Computed values

According to r²SCAN, Ta2OsIr3Zn2 (space group P42/nnm) has a heat of formation of -0.5 eV atom⁻¹.

According to r2SCAN, from the Fermi surface, CsHgZnF6 (space group P42/mmc) has an average plasma frequency ωp of 2.60 eV.

According to r2SCAN+rVV10, KMgP (space group P4/nmm) has a shear modulus of 22 GPa and an elastic modulus of 56 GPa.

According to r²SCAN, the AlNbO3 (0001) surface (space group P-6m2) (remark: may be polar) has a surface energy σ of 1.8 J/m².